Computed values

a-InGaZnO4 (cooling rate 3 K/ps), O atom (neighbours Ga at 1.82 Å (which has 4 O), Ga at 1.89 Å (4 O), In at 2.24 Å (6 O); 1.53 Å from the defect) at an O vacancy (charge +2; the missing O was bonded to 2 Ga and 1 Zn; nearest metals Ga at 1.9 Å, Ga at 2.0 Å, Zn at 2.7 Å, Zn at 2.8 Å and Zn at 3.2 Å); LAK on r²SCAN geometries (remark: such values missed their lab check; a learned potential made the glass); NQCC C_Q for ¹⁷O 3.35 MHz; electric field gradient asymmetry parameter 0.38